First-principles data

According to PBEsol, UPdZn (P-62m) (remark: not the ground state) has a density of states within about 0.2 eV of the Fermi level of 1.659 states/eV per atom, a spin polarisation near the Fermi level of 49.12 % and a largest spin moment on one atom of 1.815 μB. According to LDA, Heusler MnCo2Si (Fm-3m) (+2% biaxial strain in the (111) plane, other dimensions held) (remark: doubtful: the average over energy may be far from the value at the Fermi level itself, and can even change the other way) has a density of states within about 0.2 eV of the Fermi level of 0.341 states/eV per atom, a mean Fermi velocity of 4.685 10⁵ m/s and a spin polarisation near the Fermi level of 77.29 %. According to r2SCAN+D3(BJ), TaPtS4 (P2/m) (with the lattice vectors of TaPtSe4) has a density of states within about 0.2 eV of the Fermi level of 0.515 states/eV per atom. According to HSE06, Y3In4Al2 (C2/m) (remark: doubtful) has a density of states within about 0.2 eV of the Fermi level of 0.290 states/eV per atom. According to PBEsol, Zr2CoSi2 (C2/m) (ε_[001] = -1.5%, uniaxial) has a density of states within about 0.2 eV of the Fermi level of 0.698 states/eV per atom, an energy relative to the unstrained cell of 2.771 meV/atom and a uniaxial stress, positive in tension of -3.812 GPa. At the HSEsol level, Ti4InN2S (P-6m2) (-1.2% biaxial strain in the (11-20) plane) shows a density of states within about 0.2 eV of the Fermi level of 0.370 states/eV per atom, an energy relative to the unstrained cell of 4.608 meV/atom and a mean in-plane stress, positive in tension of -4.909 GPa. According to r2SCAN, Ba2Cu4Sn3Bi (P-4m2) (with the lattice vectors of Ba2Pd4Sn3Bi) has a density of states within about 0.2 eV of the Fermi level of 0.466 states/eV per atom. At the SCAN level, TiNi4Sn3 (I4/mmm) shows a density of states within about 0.2 eV of the Fermi level of 0.419 states/eV per atom. According to HSE06, Hf2V3Rh (R-3m) ((0001) biaxial strain, ε = +0.5%) has a density of states within about 0.2 eV of the Fermi level of 0.272 states/eV per atom, an energy relative to the unstrained cell of 0.635 meV/atom and a mean in-plane stress, positive in tension of 1.335 GPa. At the HSE06 level, BaCaTaNbO6 (F-43m) (ε_[001] = +2%, uniaxial) shows a density of states within about 0.2 eV of the Fermi level of 0.226 states/eV per atom, an energy relative to the unstrained cell of 4.886 meV/atom and a uniaxial stress, positive in tension of 5.710 GPa. According to rMGGAC, WPt6Zn (P4/mmm) has a density of states within about 0.2 eV of the Fermi level of 0.478 states/eV per atom. At the PBEsol level, an ultrathin sheet of HfTaS2Se2 (biaxial in-plane strain ε = +2.4%) shows a density of states within about 0.2 eV of the Fermi level of 0.366 states/eV per atom, an energy relative to the unstrained cell of 12.19 meV/atom and a mean in-plane stress, positive in tension of 2.248 N/m. According to HSE06, Hf2FeIr3 (Cmmm) (ε_[001] = -0.75%, uniaxial) has a density of states within about 0.2 eV of the Fermi level of 0.308 states/eV per atom, a spin polarisation near the Fermi level of -32.42 % and a largest spin moment on one atom of 3.200 μB. At the PBEsol level, Cu2ZnGaTe4 (I-4) (ε_[100] = -1%, uniaxial) shows a density of states within about 0.2 eV of the Fermi level of 0.408 states/eV per atom, an energy relative to the unstrained cell of 0.502 meV/atom and a uniaxial stress, positive in tension of -0.588 GPa. According to SCAN+rVV10, HfNbPtS6 (P3m1) (+2% uniaxial deformation along [11-20], cell otherwise fixed) has a density of states within about 0.2 eV of the Fermi level of 0.269 states/eV per atom. According to r2SCAN, SrHfSb (I4/mmm) has a density of states within about 0.2 eV of the Fermi level of 0.748 states/eV per atom.